- Fe-Ni-Ir compound FeNi2Ir (P4/mmm): PBE with spin-orbit coupling in second variation MAE per unit volume K (PBE) 4.64 MJ/m³, MAE per magnetic atom (PBE) 0.353 meV, PBE orbital magnetic moment of the most magnetic atom 0.115 μB
- vanadium rhenium chloride (VReCl6) (P312): PBE with spin-orbit coupling in second variation MAE per unit volume K (PBE) -7.31 MJ/m³, MAE per magnetic atom (PBE) -4.524 meV, PBE orbital magnetic moment of the most magnetic atom -0.075 μB